1. the reaction AlHI2* → AlI2* + H* on Mo(110): harmonic transition-state theory on r2SCAN+rVV10//rev-vdW-DF2 (remark: the same calculation in rev-vdW-DF2 missed its lab check on barriers; no saddle, as the path falls straight to the products; a reactant or product has no intact minimum; further bonds break past the saddle) log₁₀ of the surface reaction probability per collision from the gas phase at 300 °C 0.0
2. reaction Ru(cymene)(tmm)* → Ru(cyclo[C(C(CH3)2)CHCHC(CH3)CHCH])(tmm)* + H* on Ru(0001) precovered with 5.0 H per nm², 1.59 nm² cell, cymene: p-cymene, tmm: trimethylenemethane: harmonic transition-state theory on RPBE//rev-vdW-DF2 (remark: the search may have missed a lower arrangement of the layer; any barrier to entering the layer is left out; may be too fast, as any rise to the separated fragments isn't counted) log10 of the probability of reaction per impinging gas molecule at 300 °C, provided the layer does not block it -18.4